Simulation summary

Compound, Symmetry, Case, Theory, Remark, Result
orthorhombic Cd2Zn2S3Se, "Amm2, #38", -, PET-MAD-S 1.6 (machine-learned potential), -, E_form -0.88 eV atom⁻¹
orthorhombic KAgCu2Br4, "I222, #23", -, GGA-PBEsol, -, directionally averaged hole effective mass (harmonic mean) 1.138 m_0; shear modulus (VRH average) 5.16 GPa; aggregate Young's modulus Y (VRH) 13.69 GPa; isotropic Poisson ratio (VRH) 0.326; polycrystalline longitudinal elastic wave velocity vl 2.108 km s⁻¹
rhombohedral KAg2InCl6, "R-3, #148", -, r²SCAN+D3(BJ), -, computed band-gap energy 2.90 eV
monoclinic In2B2O4SeS, "Cm, #8", -, r²SCAN, -, ε(0) 12.2
trigonal GeSe2, "P-3m1, #164", -, optB88-vdW, doubtful, density of states within about 0.4 eV of the Fermi energy 0.361 states/eV per atom
NbO2F, Cc, -, SevenNet-0+D3(BJ) (machine-learned potential), -, E_form -2.68 eV atom⁻¹
orthorhombic Na2PtSe2, "Cmc21, #36", "ε_[010] = +2.4%, uniaxial", GW (G₀W₀@r²SCAN), -, computed smallest direct gap 2.631 eV
orthorhombic AuAsS, "Pnma, #62", -, HSE, -, computed band-gap energy 0.00 eV
La2Ni4ZnGe3, P-4m2, -, MACE-MPA-0 (machine-learned potential), -, lowest optical-branch frequency at the BZ center (negative for an imaginary mode) 61.44 cm^-1
Ga3Al2P2Bi3, R3m, -, GGA-PBEsol, -, volume 26.7 Å3/atom
ZnAl4As4S, R3m, +2.4% biaxial strain in the (0001) plane, r²SCAN+D3(BJ)-ATM, without LO-TO splitting, highest Γ-point phonon frequency 451 cm^-1
cubic BaRa3F8, "Pm-3m, #221", -, GGA-PBEsol, -, polycrystalline longitudinal elastic wave velocity vl 3.703 km s⁻¹; polycrystalline transverse sound velocity 1.901 km s⁻¹; Debye temperature from elastic constants 231.0 K
inverse spinel Zn2SnO4, "Imma, #74", -, rigid-ion Morse (force field), -, volume 11.3 Å3/atom
PbP, P-3m1, -, optB86b-vdW, -, computed band-gap energy 0.00 eV
rhombohedral TaS2H, "R3m, #160", -, rev-vdW-DF2, without LO-TO splitting, highest Γ-point phonon frequency 1473 cm^-1
orthorhombic PtAu5, "Cmmm, #65", (100) in-plane biaxial strain of -2.4%, GGA-PBEsol, -, volume 16.4 Å3/atom
Co2Cu2Al, I4/mmm, -, r²SCAN, doubtful: it relaxed to a cell whose proportions differ from the given one's by over 8%, polycrystalline transverse sound velocity 2.815 km s⁻¹; Debye temperature from elastic constants 413.6 K
rhombohedral MgCdZnTeO6, "R3, #146", -, r²SCAN, -, volume 11.3 Å3/atom
orthorhombic Rb2ZnI3Cl, "Immm, #71", -, EV93, -, computed band-gap energy 1.96 eV
NaAlVO4, I-4, -, r²SCAN, -, theoretical density 2.711 g cm⁻³; avg. NN distance rNN 1.846 Å; lattice parameter a 5.169 Å; unit-cell edge length c 7.564 Å; ⟨d⟩ from the Al site to its 4 NNs 1.751 Å
monoclinic Cs2Li3H5, "C2/m, #12", -, GGA-PBEsol, -, polycrystalline transverse sound velocity 2.040 km s⁻¹; Debye temperature from elastic constants 264.9 K
Na2ScO6I, R-3, -, GGA-PBEsol, -, computed band-gap energy 2.28 eV
cubic Fe3PdP, "Pm-3m, #221", -, r²SCAN, -, E_form 0.35 eV atom⁻¹
rhombohedral In3AlAs3Sb, "R3m, #160", -, GGA-PBEsol, doubtful, lattice contribution to the c-axis thermal conductivity at 300 K 6.151 W/(m·K)
orthorhombic In3GaN3Sb, "Pmm2, #25", -, r²SCAN, -, density of states within about 0.2 eV of the Fermi energy 0.130 states/eV per atom
SrCaZn2Te2O10, C2, -, HSE, -, max. Γ phonon freq. (computed cell) 821.2 cm^-1
CaPd3ZnAl, P2/m, -, PET-OMat-S (machine-learned potential), -, E_form -0.72 eV atom⁻¹
rhombohedral CaZn3S2Se2, "R3m, #160", -, evGW@r²SCAN, -, computed smallest direct gap 2.893 eV
rhombohedral LiSbTe2, "R-3m, #166", -, r²SCANh, -, computed smallest direct gap 1.394 eV
orthorhombic LuAlTa2O8, "Cmmm, #65", -, HSE, -, theoretical density 8.277 g cm⁻³; avg. NN distance rNN 1.963 Å; lattice parameter a 6.509 Å; unit-cell edge length b 6.862 Å; unit-cell edge length c 6.215 Å; ⟨d⟩ from the Lu site to its 6 NNs 2.192 Å
Ba2Te3S, P1, -, r²SCAN, -, E_form -1.45 eV atom⁻¹
tetragonal NaCd2AlS4, "I-42m, #121", at the lattice parameters of NaMg2AlS4, MACE-MPA-0 (machine-learned potential), without LO-TO splitting, highest Γ-point phonon frequency 457 cm^-1